Simulation summary

| compound | system | method | remark | isotropic ²⁷Al HFCC [MHz] | ²⁷Al anisotropic hyperfine constant b (A∥ = a + 2b) [MHz] |
|---|---|---|---|---|---|
| 2H-aluminum nitride | Ge replacing Al adjacent to Zr replacing Al, charge -1, spin 1/2, about Cs symmetry, nucleus: Al with 4 N at 1.88 to 1.90 Å, 5.3 Å from the atom with the most spin, mean of 2 alike | DFT-HSE06 | the isotropic part lacks core polarization | 8.49 | 0.59 |